- alpha-gallium(III) nitride, substitutional Co impurity at the Ga site (Co_Ga), charge -1, spin 3/2, about C3v symmetry, nucleus: Ga with 4 N at 1.94 to 1.95 Å, 5.17 Å from the atom with the most spin: r2SCAN on HSE06 geometries (remark: the isotropic part lacks core polarization; in a test radical the isotropic part was over 25% off the all-electron value) isotropic hyperfine parameter a(⁶⁹Ga) 1.18 MHz, Ga-69 dipolar hyperfine constant A_dip (A∥ = A_iso + 2A_dip) 0.21 MHz